First-principles data

Ag3Hf in P4/nmm, #129 was studied in r2SCAN, where its formation energy equals -0.02 eV/atom.

Within MS1, Sc4AsS4 in I4/m, #87 (remark: doubtful: it includes the strain energy of another functional's geometry) is found to have a formation energy of -1.86 eV/atom.

Within SevenNet-l3i5 (machine-learned potential), Zr3TiSb4 in P3m1 is found to have a formation energy of -0.61 eV/atom.

LiMgPtSb in F-43m was studied in rMS-RPBEl, where its formation energy equals -0.64 eV/atom.

Within HSE06, Ga5Cu2Ag in Cm, #8 is found to have a formation energy of -0.01 eV/atom.

Within MACE-MPA-0 (machine-learned potential), ZnCa2O3 in P-3m1, #164 is found to have a formation energy of -2.51 eV/atom.

Li3Ag2Au4 in C2/m, #12 was studied in SOGGA (remark: doubtful: it includes the strain energy of another functional's geometry), where its formation energy equals -0.30 eV/atom.

Sn2AuSr in Cmcm, #63 was studied in PBEsol, where its formation energy equals -0.60 eV/atom.

BiInPd4Mn2 in R-3m, #166 was studied in PBEsol, where its formation energy equals -0.23 eV/atom.

Within PBEsol, Ga4NAs2Sb in R3m, #160 is found to have a formation energy of -0.05 eV/atom.

Within PBEsol, AgRu in P4/mmm is found to have a formation energy of 0.66 eV/atom.

HfVRuNi in P4mm was studied in RPA@r²SCAN (remark: doubtful: it includes the strain energy of another functional's geometry), where its formation energy equals -0.31 eV/atom.

Within HSE06, Sb2CuTe4 in P3m1 (remark: doubtful: it includes the strain energy of another functional's geometry) is found to have a formation energy of 0.05 eV/atom.

Sc2SiS in R-3m, #166 was studied in LAK (remark: doubtful: it includes the strain energy of another functional's geometry), where its formation energy equals -1.34 eV/atom.

Within r2SCAN, ordered Ba0.75Ca0.25S in Pmma, #51 is found to have a formation energy of -2.37 eV/atom.

Rh8HfZn3 in P3m1, #156 was studied in r2SCAN, where its formation energy equals -0.18 eV/atom.

Within LDA, WHfAg2O6 in R3, #146 (remark: doubtful: it includes the strain energy of another functional's geometry) is found to have a formation energy of -2.10 eV/atom.

La4GeZrO10 in Amm2, #38 was studied in PBEsol, where its formation energy equals -3.12 eV/atom.

ordered Cs0.5Rb1.5RhSb2 in Amm2, #38 was studied in PBEsol, where its formation energy equals -0.31 eV/atom.

Within LDA, WAu2S4 in I-42m, #121 (remark: doubtful: it includes the strain energy of another functional's geometry) is found to have a formation energy of -0.27 eV/atom.

Al2AgLiSe4 in I-4, #82 was studied in r²SCAN+D3(BJ), where its formation energy equals -0.99 eV/atom.

Al2Co8MoTa in P3m1, #156 was studied in r2SCAN (remark: doubtful), where its formation energy equals -0.12 eV/atom.

Within r2SCAN, Rb2I3BrF2 in I4mm, #107 is found to have a formation energy of -1.56 eV/atom.

ordered CsCaP0.5As0.5 in P4mm, #99 was studied in r2SCAN, where its formation energy equals -1.02 eV/atom.